Computed values

amorphous gallium zinc oxide with an atomic Ga:Zn ratio of 5:1, O atom (bonded to 2 Ga and 1 Zn at 1.83 to 1.95 Å) (the lower in coupling of 2 such), defect-free, quenched sample 8 / r2SCAN with semicore states (remark: such values missed their lab check; a learned potential made the glass) / ¹⁷O C_Q 4.55 MHz